Calculations on the reaction [C6H15O3Si]* + Ru(chd)(CO)3 → [C6H15O3Si]Ru(chd)(CO)2* + CO (Ru(chd)(CO)3 = tricarbonyl(1,3-cyclohexadiene)ruthenium) at a full inhibitor layer of trimethoxy(propyl)silane (bound by Si(nPr)(OMe)3 → SiC6H15O3* + ½ H2; 1.9 per nm²) on clean (0001) facet of Ru (cell footprint 1.57 nm²) with optB88-vdW//r2SCAN+rVV10 (remark: not checked against measurements) yield a TS energy relative to separated reactants of 1.10 eV, an energy barrier with respect to the adsorbed state of 1.94 eV, a reaction energy with the products still adsorbed, referenced to the separated reactants of 0.86 eV and a reaction energy from the separated reactants to the separated products of 1.10 eV.
Calculations on the reaction [C4H4N]* + Hf(NMe2)4 → NMe2* + [C4H4N]Hf(NMe2)3 (Hf(NMe2)4 = tetrakis(dimethylamido)hafnium) at a full inhibitor layer of pyrrole (bound by pyrrole + OH* → C4H4N* + H2O; 3.3 per nm²) on amorphous HfO2 with 6.7×10¹⁴ OH/cm² (cell footprint 1.19 nm²) with rev-vdW-DF2//r2SCAN+rVV10 (remark: not checked against measurements; from a constrained structure, not a true saddle; one patch of a glass that a learned potential made; the constraint may raise the top) yield a TS energy relative to separated reactants of 0.64 eV and an energy barrier with respect to the adsorbed state of 1.48 eV.
With optB88-vdW//r2SCAN+rVV10, we obtain for the reaction O-H* + Hf(NMe2)4 → O-Hf(NMe2)3* + HNMe2 (Hf(NMe2)4 = tetrakis(dimethylamido)hafnium) at a full inhibitor layer of butanoic acid (bound by nPrCOOH + OH* → C4H7O2* + H2O; 3.4 per nm²) on amorphous SiO2 with 4.1×10¹⁴ OH/cm² (cell footprint 1.45 nm²) (remark: not checked against measurements; an unconfirmed saddle; one patch of a glass that a learned potential made; the slab has a lower form) a TS energy relative to separated reactants of 0.11 eV and an energy barrier with respect to the adsorbed state of 1.29 eV.
With rev-vdW-DF2//r2SCAN+rVV10, we obtain for the reaction W(CO)6 → W(CO)5* + CO at a full inhibitor layer of (dimethylamino)trimethylsilane (bound by SiMe3(NMe2) + H* → SiC3H9* + C2H7N; 2.7 per nm²), less one molecule per cell, on amorphous Al2O3 with 7.2×10¹⁴ OH/cm² (cell footprint 1.11 nm²) (remark: not checked against measurements; one patch of a glass that a learned potential made; the slab has a lower form) a TS energy relative to separated reactants of 0.97 eV, an energy barrier with respect to the adsorbed state of 1.47 eV, a change in transition-state energy due to the inhibitor (inhibited − uninhibited, most favorable site on each) of 0.28 eV, a reaction energy with the products still adsorbed, referenced to the separated reactants of 0.09 eV and a reaction energy from the separated reactants to the separated products of 0.31 eV.
With rev-vdW-DF2//r2SCAN+rVV10, we obtain for the reaction [C4H7O]* + Mo(NtBu)2(NMe2)2 → NMe2* + [C4H7O]Mo(NtBu)2(NMe2)* (Mo(NtBu)2(NMe2)2 = bis(tert-butylimido)bis(dimethylamido)molybdenum) at a full inhibitor layer of butanal (bound by butanal → C4H7O* + ½ H2; 4.0 per nm²) on clean (110) facet of W (cell footprint 1.48 nm²) (remark: not checked against measurements; a higher saddle may lie on the way; the top may be a constrained point on the way into the layer) a TS energy relative to separated reactants of 3.35 eV and an energy barrier with respect to the adsorbed state of 3.91 eV.
With optB88-vdW//r2SCAN+rVV10, we obtain for the reaction N-[C2H6ClSi]* + Ru(EtCp)2 → N-Ru(EtCp)* + [C2H6ClSi]EtCp (Ru(EtCp)2 = bis(ethylcyclopentadienyl)ruthenium) at a full inhibitor layer of dichlorodimethylsilane (bound by SiMe2Cl2 + H* → SiC2H6Cl* + HCl; 2.6 per nm²) on amorphous Si3N4 film surface with NH2 and NH site densities of 4.3 and 4.3 nm⁻², respectively (cell footprint 1.16 nm²) (remark: not checked against measurements; from a constrained structure, not a true saddle; its edge-sharing tetrahedra may be unusually reactive; one patch of a glass that a learned potential made; the slab has a lower form) a TS energy relative to separated reactants of 5.15 eV and an energy barrier with respect to the adsorbed state of 6.24 eV.
With optB88-vdW//r2SCAN+rVV10, we obtain for the reaction [C6H17N2Si]* + Ru(EtCp)2 → EtCp* + [C6H17N2Si]Ru(EtCp)* (Ru(EtCp)2 = bis(ethylcyclopentadienyl)ruthenium) at a full inhibitor layer of bis(dimethylamino)dimethylsilane (bound by SiMe2(NMe2)2 → SiC6H17N2* + ½ H2; 2.0 per nm²) on bare Mo(110) (1.54 nm² cell) (remark: not checked against measurements; from a constrained structure, not a true saddle) a TS energy relative to separated reactants of 4.38 eV and an energy barrier with respect to the adsorbed state of 5.38 eV.